Simulation summary

BEEF-vdW on rev-vdW-DF2 geometries predicts that an ordered monolayer of the phosphonic acid C11H23O3P (R-PO(OH)2 → RPO3H* + ½ H2, R = undec-10-enyl) on clean Ta(110) single-crystal surface (molecular coverage 4.35 nm⁻², 1 per periodic cell) (remark: this kind of calculation missed its lab check; such changes were mostly too negative) has a change in work function on coating of -2.14 eV.
r²SCAN gives a complex of beryllium incorporated on the gallium sublattice and silicon incorporated on the gallium sublattice (Be_Ga–Si_Ga) in GaAs (charge 0, Cs symmetry, local vibrational mode: the 5th highest of 6) a harmonic wavenumber of 369 cm-1 and a harmonic wavenumber (³⁰Si in place of ²⁸Si at the defect's Si) of 359 cm-1.
r²SCAN predicts that a complex of scandium incorporated on the silicon sublattice and a vacant carbon site (Sc_Si–Va_C) in 4H-SiC (hk pair with h on the C sublattice and k on the Si sublattice, net magnetic moment 0 μB when the charge is +1 and 1 μB when it is 0) (remark: this method missed its lab check) has a transition level above valence band (+1/0) of 1.14 eV and a transition level below conduction band (+1/0) of 1.47 eV.
r2SCAN on HSE06 geometries gives a complex of aluminum incorporated on the gallium sublattice and lithium incorporated on the gallium sublattice (Al_Ga–Li_Ga) in GaN (charge 0, spin 1, about C1 symmetry, nucleus: Ga with 4 N at 1.93 to 1.95 Å, 1.95 Å from the atom with the most spin, the lower in isotropic coupling's size of 2 such) (remark: the isotropic part lacks core polarization; in a test radical the isotropic part was over 25% off the all-electron value) an isotropic ⁶⁹Ga hyperfine coupling a of -48.8 MHz and an axial ⁶⁹Ga hyperfine coupling b (A∥ = a + 2b) of -0.59 MHz.
RPBE//r2SCAN+rVV10 predicts that the La2O3 (0001) facet (hexagonal phase, hydroxylated with OH, rearranged) with Cl in place of OH at an areal density of 2.5 nm⁻² (in-plane supercell area: 1.20 nm2) (remark: a rebuilt layer, which a real surface needn't reach) has a shift of the vacuum level from the unmodified surface (against the potential deep in the slab) of 0.99 eV.
rev-vdW-DF2 predicts that an ordered monolayer of the thiol C11H24OS (R-SH → RS* + ½ H2, R = 11-hydroxyundecyl) on clean Al(111) single-crystal surface (molecular coverage 3.63 nm⁻², 1 per periodic cell) has a number of gauche bonds in the tails of 0 per cell, a mean number of bonds to the surface of 2 per molecule and a mean bond length from the molecule's S to the surface's Al of 2.45 Å.
optB86b-vdW on r2SCAN geometries gives magnesium incorporated on the vanadium sublattice (Mg_V) in AlV2C (P63/mmc, no. 194) (remark: not checked against measurements) a solution energy (against bulk Mg and bulk V) of 2.09 eV.
rev-vdW-DF2 predicts that the surface reaction SiH3N(CH3)2* → SiH2N(CH3)2* + H* on CsCl-type RuSi (110), Ru/Si-terminated, carrying 14.4 Si per nm² beforehand (periodic surface cell of 0.97 square nanometres) (remark: the surface itself rearranges) has a Si-H distance in the transition state (breaking bond) of 1.70 Å, a magnitude of the transition state's imaginary frequency (rigid slab) of 163 cm-1, a net Bader charge on the adsorbate in the transition state of -0.18 e and a zero-point correction to the forward barrier of -0.10 eV.